DFT results

crystal	case	theory	remark	result
Cl-terminated m-HfO2(-111) (9.2 Cl nm⁻²)	ligand transfer Cl* + Al(CH3)3 → CH3* + AlCl(CH3)2, which hands CH3 to a top Hf atom (originally bonded to 4 O and 3 Cl), simulation cell with a 1.31 nm² cross-section parallel to the surface	ωB97M-V//r2SCAN+rVV10	not checked against measurements; a far lower form of the product probably exists; includes the strain of a crowded layer	E_rxn, isolated reactants to isolated products 0.30 eV; ΔE from separated reactants to adsorbed products, prior to desorption -0.19 eV; E_des of the gaseous product 0.49 eV
α-cristobalite SiO2(101) surface with 4.9 single silanol groups per nm²	N atom (in C6H18MoN3; bonded to 2 C and Mo; accepting an H bond from O; one of 3 alike) of the adsorbed product of the step O-H* + Mo(NMe2)4 → O-Mo(NMe2)3* + HNMe2, coverage 0.61 × 10¹⁴ cm⁻²	PBEsol ΔSCF on r2SCAN+rVV10 geometries	not checked against measurements; the product may have lower forms	N 1s CLS vs. N bonded to 2 C and Mo in gaseous Mo[N(CH3)2]4 0.72 eV
step CH3OH* → CH3O* + H* on hfac-precovered Ru(0001) (1.3 hfac/nm²)	1.59 nm² cell, hfac: hexafluoroacetylacetonate	r2SCAN+rVV10//rev-vdW-DF2	the same calculation in rev-vdW-DF2 missed its lab check on clean surfaces' barriers; the barrier may be too high, as the path starts above the reactants' lowest state; any barrier to entering the layer is left out	saddle-point energy with respect to the gaseous reactant -0.06 eV
pristine rhodium (111) substrate	O atom (in C5H7O2; bonded to C, and to 2 Rh of the surface) of the adsorbed product of the step Cu(acac)2 → Cu(acac)* + acac*, coverage 1.01 × 10¹⁴ cm⁻²	PBEsol ΔSCF on r2SCAN+rVV10 geometries	not checked against measurements; the product may have lower forms	XPS chemical shift of O 1s vs. O bonded to 2 H in H2O(g) (adsorbate-free surface work function added) -3.92 eV